A neutral Mg-site vacancy (V_Mg) (next to 4 Te) in monoclinic ordered Mg0.4Zn0.6Se0.2Te0.8 (Cm) (vs. pure elements, 30 atoms/cell) was studied in r²SCAN+D3(BJ) (remark: doubtful: it includes the strain energy of another functional's geometry), where its defect formation enthalpy ΔHf equals 4.07 eV.
Within PBEsol, a neutral Ta interstitial in TaC (P63/mmc) (32-atom cell, C-rich) (remark: doubtful: it includes the strain energy of another functional's geometry) is found to have a defect formation enthalpy ΔHf of 5.37 eV.
Within PET-OMAD-S (machine-learned potential), a neutral Hf interstitial in HfTiSe4 (P-3m1) (24-atom cell, from the pure elements) (remark: doubtful: it includes the strain energy of another functional's geometry) is found to have a defect formation enthalpy ΔHf of -1.88 eV.
Neutral antisite C on the Si sublattice (C_Si) in rhombohedral CGe3Si3Sn (R3m) (vs. pure elements, 32 atoms/cell) was studied in SCAN (remark: doubtful: it includes the strain energy of another functional's geometry), where its defect formation enthalpy ΔHf equals 3.35 eV.
Within PBEsol, neutral antisite Cu on the Nb sublattice (Cu_Nb) in sulvanite copper niobium sulfide (vs. pure elements, 32 atoms/cell) is found to have a defect formation enthalpy ΔHf of 4.74 eV.
Within r2SCAN, neutral interstitial Cd (Cd_i) in cubic ordered Zn0.25Cd0.75S (P-43m) (vs. pure elements, 32 atoms/cell) is found to have a defect formation enthalpy ΔHf of 2.77 eV.
Within r2SCAN, neutral antisite P on the In sublattice (P_In) (site 1 of 4) in monoclinic ordered In0.8Ga0.2P0.6As0.4 (Cm) (vs. pure elements, 30 atoms/cell) (remark: doubtful: it includes the strain energy of another functional's geometry) is found to have a defect formation enthalpy ΔHf of 2.33 eV.
Within revPBE+D3(BJ), neutral interstitial In (In_i) in trigonal ordered InSe0.5S0.5 (P-3m1) (vs. pure elements, 32 atoms/cell) (remark: doubtful: it includes the strain energy of another functional's geometry) is found to have a defect formation enthalpy ΔHf of 1.18 eV.
Neutral antisite Te on the W sublattice (Te_W) (site 2 of 3) in monoclinic ordered WSe1.5Te0.5 (Cm) (vs. pure elements, 24 atoms/cell) was studied in r²SCAN+rVV10 (remark: doubtful: it includes the strain energy of another functional's geometry), where its defect formation enthalpy ΔHf equals 4.08 eV.
Neutral antisite Se on the S sublattice (Se_S) in trigonal ordered In0.25Ga0.75Se0.75S0.25 (P3m1) (vs. pure elements, 32 atoms/cell) was studied in PET-OMat-S+D3(BJ) (machine-learned potential), where its defect formation enthalpy ΔHf equals 0.21 eV.
Within revPBE+D3(BJ), a neutral C interstitial (C_i) in tetragonal gold (I4/mmm) (+1.6% biaxial (001) strain, 27-atom supercell, elemental reference states) (remark: doubtful: it includes the strain energy of another functional's geometry) is found to have a defect formation enthalpy ΔHf of 4.67 eV.
Neutral antisite Ga on the Al sublattice (Ga_Al) in monoclinic Al2Ga2GeO8 (C2/m) (vs. pure elements, 26 atoms/cell) was studied in r2SCAN (remark: doubtful: it includes the strain energy of another functional's geometry), where its defect formation enthalpy ΔHf equals 3.13 eV.
Within r²SCAN+D3(BJ), neutral interstitial Sb (Sb_i) in rhombohedral antimony tritelluride (Sb-rich environment, 35 atoms per supercell) (remark: doubtful) is found to have a defect formation enthalpy ΔHf of 2.09 eV.
A neutral La-site vacancy (V_La) in tetragonal Ga3LaPd (I-4m2) (vs. pure elements, 25 atoms/cell) was studied in MACE-MPA-0 (machine-learned potential), where its defect formation enthalpy ΔHf equals 3.79 eV.
Neutral antisite Y on the Au sublattice (Y_Au) in half-Heusler AuSnY (F-43m) (vs. pure elements, 24 atoms/cell) was studied in MACE-MPA-0 (machine-learned potential), where its defect formation enthalpy ΔHf equals 3.70 eV.
A neutral O-site vacancy (V_O) in rhombohedral ordered Mg0.5Zn0.5O (R-3m) (vs. pure elements, 28 atoms/cell) was studied in PBEsol, where its defect formation enthalpy ΔHf equals 5.18 eV.
Within BLYP, neutral antisite Si on the Ge sublattice (Si_Ge) (site 4 of 10) in monoclinic ordered Ge0.625Si0.375 (Cm) (Ge-rich environment, 32 atoms per supercell) (remark: doubtful: it includes the strain energy of another functional's geometry) is found to have a defect formation enthalpy ΔHf of -0.24 eV.
A neutral Hf-site vacancy (V_Hf) in cubic Co7Ge6Hf4 (Im-3m) (vs. pure elements, 34 atoms/cell) was studied in LAK (remark: doubtful: it includes the strain energy of another functional's geometry), where its defect formation enthalpy ΔHf equals 2.52 eV.
A neutral N vacancy (next to 3 Ga and 1 In) in GaInN2 (P3m1) (36-atom cell, from the pure elements) was studied in LDA (remark: doubtful: it includes the strain energy of another functional's geometry), where its defect formation enthalpy ΔHf equals 3.41 eV.
Neutral antisite Se on the Hf sublattice (Se_Hf) in trigonal HfMoSe3Te (P3m1) (vs. pure elements, 24 atoms/cell) was studied in rev-vdW-DF2, where its defect formation enthalpy ΔHf equals 2.86 eV.
Within PBE+D3(BJ), a neutral Te-site vacancy (V_Te) (site 1 of 4) in triclinic Sb2SeTe2 (P1) (vs. pure elements, 30 atoms/cell) is found to have a defect formation enthalpy ΔHf of 1.52 eV.
Within PBEsol, a neutral O-site vacancy (V_O) (3-fold site) in rhombohedral BiLaO6Sc2 (R3) (vs. pure elements, 30 atoms/cell) is found to have a defect formation enthalpy ΔHf of 4.99 eV.
Within PET-OMat-S (machine-learned potential), a neutral Ba-site vacancy (V_Ba) in hexagonal AcBa3 (P63/mmc) (Ba-rich environment, 24 atoms per supercell) is found to have a defect formation enthalpy ΔHf of 1.01 eV.
Within MACE-MPA-0 (machine-learned potential), a neutral B interstitial (B_i) in CsCl-type AuZn (Au-rich environment, 32 atoms per supercell) is found to have a defect formation enthalpy ΔHf of 2.70 eV.
A neutral Si-site vacancy (V_Si) in tetragonal silicon(IV) sulfide (I-42d) (Si-rich environment, 24 atoms per supercell) was studied in PET-OMat-S (machine-learned potential), where its defect formation enthalpy ΔHf equals 4.75 eV.
Within ADP (force field), the neutral vacancy (V_Ni) in nickel (vs. pure elements, 27 atoms/cell) is found to have a defect formation enthalpy ΔHf of 1.65 eV. Experimentally, Ni (Fm-3m) has a vacancy formation energy of 1.6 eV (quenching).
Within TPSS, the neutral vacancy (V_C) (site 1 of 2) in graphite (carbon) (P63/mmc) (vs. pure elements, 48 atoms/cell) (remark: doubtful: it includes the strain energy of another functional's geometry) is found to have a defect formation enthalpy ΔHf of 8.01 eV.
Within LDA, a neutral Mo interstitial in Mo2SSe3 (P3m1) (24-atom cell, from the pure elements) (remark: doubtful: it includes the strain energy of another functional's geometry) is found to have a defect formation enthalpy ΔHf of 3.04 eV.
A neutral Ga-on-In antisite in In3GaN4 (P-43m) (32-atom cell, from the pure elements) was studied in revPBE+D3(BJ) (remark: doubtful: it includes the strain energy of another functional's geometry), where its defect formation enthalpy ΔHf equals -1.21 eV.
A neutral P-site vacancy (V_P) in orthorhombic ordered Ta0.5Nb0.5As0.5P0.5 (Imm2) (vs. pure elements, 36 atoms/cell) was studied in PBEsol, where its defect formation enthalpy ΔHf equals 4.74 eV.
Neutral antisite Si on the Ni sublattice (Si_Ni) (next to 2 Co, 4 Ge, 2 Ni and 2 Si) in monoclinic CoGe3Ni3Si (Pm) (vs. pure elements, 32 atoms/cell) was studied in MACE-MPA-0 (machine-learned potential), where its defect formation enthalpy ΔHf equals 1.87 eV.
Within SevenNet-l3i5 (machine-learned potential), a neutral N interstitial (N_i) in rhombohedral C2CrTi (R-3m) (vs. pure elements, 28 atoms/cell) is found to have a defect formation enthalpy ΔHf of 2.77 eV.